crystal & system & theory & remark & result \\
\hline
bond cleavage in H₂O₂* to yield OOH* and H* on Rh(111) with an acetylacetonate adlayer of 1.9 ligands nm⁻² & 1.57 nm² cell, acac: acetylacetonate & harmonic transition-state theory on rev-vdW-DF2 & this method missed its lab check on clean surfaces' barriers; an adsorbed state may be short-lived; only an estimate, as no saddle converged; may be too fast, as any rise to the separated fragments isn't counted; a reactant or product has no intact minimum; further bonds break past the saddle & log10 of the forward rate constant in s⁻¹ at 200 °C 9.2; log10 of the forward rate constant in s⁻¹ at 300 °C 9.9; log10 of the forward rate constant in s⁻¹ at 400 °C 10.4 \\
tetragonal (P42/nmc) ZrO2 with Sc on 12.5% of the cation sites and compensating vacancies on 3.12% of the O sites & clamped to the polar phase's (001) plane at 0% biaxial strain, in its own lowest orientation, one quasi-random Zr28Sc4O62 cell & r2SCAN+rVV10 & - & ECN of Sc 5.8; mean bond length around Sc 2.132 Å; ECN of Zr 6.6; mean bond length around Zr 2.152 Å; ECN of O 3.4; mean bond length around O 2.150 Å \\